DFT results

Ag3Zn3Ge2 (Pmm2), neutral Ag vacancy (site 1 of 2), 32-atom cell | DFT-PBE (remark: doubtful) | density of states within about 0.4 eV of the Fermi energy: 0.298 states/eV per atom
PtPdSi (I-4m2), neutral Pd monovacancy (V_Pd), 24-atom supercell, elemental reference states | DFT (r2SCAN) | defect formation energy: 1.6 eV